Computed values

Calculations on Y2Sc2AlInAs6 [P2/m] with r2SCAN yield a mean As-site bond distance (CN = 6) of 2.810 Å.

With PBE, we obtain for Na2LiAs3S6 [P2/m] a mean As-site bond distance (CN = 6) of 2.652 Å.

With PBE+D3(BJ), we obtain for AsSbSe2Te [P2/m] a mean As-site bond distance (CN = 6) of 2.831 Å.

Calculations on Lu3In2As5 [C2/m] with LDA yield a mean As-site bond distance (CN = 6) of 2.806 Å.